## hexagonal WSi2 (P6222), neutral H interstitial, 27-atom cell, W-rich
GGA-PBE results
ΔE<sub>f</sub>: 2.13 eV

## Si<sub>2</sub>CGe (#6), neutral missing Ge atom (site 2 of 2), 32-site supercell, all Δμ = 0 relative to the elemental phases
GGA-PBE results
remark: doubtful: it includes the strain energy of another functional's geometry
ΔE<sub>f</sub>: 2.35 eV

## In<sub>3</sub>P<sub>2</sub>As (#156), neutral missing As atom, 24-site supercell, all Δμ = 0 relative to the elemental phases
PW91 results
remark: doubtful: it includes the strain energy of another functional's geometry
ΔE<sub>f</sub>: 2.07 eV

## Ga3AlSb4 (R3m), neutral Sb vacancy (site 4 of 4), 32-atom cell, from the pure elements
LDA results
ΔE<sub>f</sub>: 2.87 eV

## GeSi9C2 (Pm), neutral Si-on-C antisite (site 1 of 2), 24-atom cell, from the pure elements
MACE-MPA-0 (machine-learned potential) results
ΔE<sub>f</sub>: 0.06 eV

## ScSbSeTe<sub>2</sub> (#160), neutral Te self-interstitial, 35-site supercell, all Δμ = 0 relative to the elemental phases
PBE+D3(BJ) results
ΔE<sub>f</sub>: 2.28 eV

## cubic TiSrO<sub>3</sub> (#221), neutral missing Ti atom, 40-site supercell, all Δμ = 0 relative to the elemental phases
GGA-PBE results
ΔE<sub>f</sub>: 14.45 eV

## MgZnO2 (P3m1), neutral O vacancy (next to 1 Mg and 3 Zn), under +1.5% of biaxial strain in the (0001) plane, 36-atom cell, from the pure elements
SevenNet-l3i5 (machine-learned potential) results
ΔE<sub>f</sub>: 4.58 eV

## ZnHg<sub>2</sub>Te<sub>3</sub> (#1), neutral missing Zn atom (site 1 of 2), 24-site supercell, all Δμ = 0 relative to the elemental phases
r²SCAN results
ΔE<sub>f</sub>: 2.09 eV

## SnGeSi<sub>14</sub> (#111), neutral missing Si atom (site 5 of 5), 32-site supercell, all Δμ = 0 relative to the elemental phases
PET-OMat-S (machine-learned potential) results
ΔE<sub>f</sub>: 3.57 eV

## Mo<sub>2</sub>SeTe<sub>3</sub> (#156), neutral missing Te atom (site 2 of 3), 24-site supercell, all Δμ = 0 relative to the elemental phases
r2SCAN+rVV10 results
ΔE<sub>f</sub>: 2.98 eV

## Ge<sub>3</sub>C (#156), neutral H interstitial, 36-atom cell, C-rich growth conditions
GGA-PBE results
ΔE<sub>f</sub>: -0.13 eV